1. monoclinic YPTe (No. 11): BLYP mean density of states in a window of roughly ±0.4 eV centred on E_F 0.275 states/eV per atom
2. rhombohedral Zr2Ta3C5 (No. 166): PBEsol mean density of states in a window of roughly ±0.4 eV centred on E_F 0.281 states/eV per atom, Voigt–Reuss–Hill shear modulus 211.6 GPa, VRH Young's modulus 513.9 GPa, elastic tensor component C11 568.4 GPa, elastic tensor component C12 148.7 GPa, elastic tensor component C13 180.6 GPa
3. orthorhombic Ca2Pd3AgSb4 (No. 21): BEEF-vdW mean density of states in a window of roughly ±0.4 eV centred on E_F 0.403 states/eV per atom
4. tetragonal SrCa2Pd2 (No. 127), Ni replacing Pd, 1 of 12 replaced: r2SCAN mean density of states in a window of roughly ±0.4 eV centred on E_F 0.422 states/eV per atom
5. rhombohedral IrO3 (iridium trioxide) (No. 167), neutral missing Ir atom, 32 atoms/cell: v2-sregTM mean density of states in a window of roughly ±0.4 eV centred on E_F 0.475 states/eV per atom
6. orthorhombic Zr3AlS (No. 63), neutral Al-on-Zr antisite defect (15-fold site), 30 atoms/cell: HSE06 mean density of states in a window of roughly ±0.4 eV centred on E_F 0.472 states/eV per atom
7. hexagonal Ca5Ir3O12 (No. 189), Sn replacing Ir, 1 of 6 replaced: LDA mean density of states in a window of roughly ±0.4 eV centred on E_F 0.543 states/eV per atom
8. tetragonal YCoAl5 (No. 123): OFR2 mean density of states in a window of roughly ±0.4 eV centred on E_F 0.309 states/eV per atom
9. Sc2V2Ge2N (I4/mmm): MS-PBEl mean density of states in a window of roughly ±0.4 eV centred on E_F 0.757 states/eV per atom
10. hexagonal LaZnSn (No. 194): MS-PBEl mean density of states in a window of roughly ±0.4 eV centred on E_F 0.256 states/eV per atom
11. Ta3Mo (Pmma), neutral Ta vacancy (site 2 of 3), 32-atom cell: r2SCAN+SOC mean density of states in a window of roughly ±0.4 eV centred on E_F 0.913 states/eV per atom
12. 1T-NbSe2 (P-3m1), Zr substituting for Nb, 25% Zr: SG4 mean density of states in a window of roughly ±0.4 eV centred on E_F 0.550 states/eV per atom
13. monoclinic Pd8PtTe6 (No. 8), small pair separation: optB86b-vdW mean density of states in a window of roughly ±0.4 eV centred on E_F 0.558 states/eV per atom
14. triclinic Sn3Ge9Si2 (No. 1): PBEsol mean density of states in a window of roughly ±0.4 eV centred on E_F 0.064 states/eV per atom
15. cubic La3Te4 (No. 220), Cl replacing Te, 1 of 16 replaced: r2SCAN mean density of states in a window of roughly ±0.4 eV centred on E_F 0.731 states/eV per atom
16. hexagonal CaY2Cu6 (No. 191), neutral interstitial Cu, 27 atoms/cell: HSE06 mean density of states in a window of roughly ±0.4 eV centred on E_F 0.477 states/eV per atom
17. LaIr2SnGe (P4/nmm), Al substituting for Ge, 1 in 8: r2SCAN mean density of states in a window of roughly ±0.4 eV centred on E_F 0.553 states/eV per atom
18. SrNiGa3 (I4mm), Si substituting for Ga (6-fold site), 6.67% Si: r2SCAN mean density of states in a window of roughly ±0.4 eV centred on E_F 0.459 states/eV per atom
19. HfWRuC (P-6m2), neutral W vacancy, 32-atom cell: HSE06 mean density of states in a window of roughly ±0.4 eV centred on E_F 0.449 states/eV per atom
20. hexagonal Hf6CoGa2 (No. 189), Mo replacing Hf (13-fold site), 5.56% Mo doping: PBEsol mean density of states in a window of roughly ±0.4 eV centred on E_F 0.923 states/eV per atom
21. tetragonal TaMo (No. 139): r2SCAN mean density of states in a window of roughly ±0.4 eV centred on E_F 0.641 states/eV per atom
22. CaPd2GeSi (I4mm), Ga substituting for Si, 1 in 5: r2SCAN mean density of states in a window of roughly ±0.4 eV centred on E_F 0.491 states/eV per atom
23. Pt3Al (Pm-3m), Si substituting for Pt, 16.7% Si: WC mean density of states in a window of roughly ±0.4 eV centred on E_F 0.410 states/eV per atom
24. orthorhombic ordered Ti5Ge1.5Si1.5 (No. 38), Sb replacing Si (site 2 of 2), 1 of 6 replaced: HISS mean density of states in a window of roughly ±0.4 eV centred on E_F 0.403 states/eV per atom
25. double perovskite Cs2NaYbCl6, Ca replacing Na, 1 of 4 replaced: HSE06 mean density of states in a window of roughly ±0.4 eV centred on E_F 0.694 states/eV per atom
26. triclinic Ca3Ag3Ga (No. 2), Cd replacing Ga, 1 of 4 replaced: r2SCAN mean density of states in a window of roughly ±0.4 eV centred on E_F 0.544 states/eV per atom
27. trigonal Au6CuInSn8 (No. 164): optB88-vdW (remark: doubtful) mean density of states in a window of roughly ±0.4 eV centred on E_F 0.357 states/eV per atom
28. tetragonal TiRh5As (No. 123), Pd replacing Rh (11-fold site), 1 of 20 replaced: r2SCAN+SOC (remark: doubtful: the average over energy may be far from the value at the Fermi level itself, and can even change the other way) mean density of states in a window of roughly ±0.4 eV centred on E_F 0.728 states/eV per atom
29. AlB2-type hafnium diboride (No. 191): HSEsol mean density of states in a window of roughly ±0.4 eV centred on E_F 0.076 states/eV per atom
30. tetragonal Y2FeIr4P3 (No. 115): r2SCAN mean density of states in a window of roughly ±0.4 eV centred on E_F 0.282 states/eV per atom, spin polarization ratio near the Fermi energy -0.28 %, maximum site-projected spin moment 2.769 μB
31. rhombohedral ordered In1.5Ga1.5Se4 (No. 166), S replacing Se (next to 2 Ga and 2 In), 1 of 16 replaced: r2SCAN+D3(BJ)-ATM+SOC mean density of states in a window of roughly ±0.4 eV centred on E_F 0.264 states/eV per atom
32. trigonal Ba2Mg6Ge3 (No. 157), Sn replacing Ge, 1 of 9 replaced: r2SCAN mean density of states in a window of roughly ±0.4 eV centred on E_F 0.354 states/eV per atom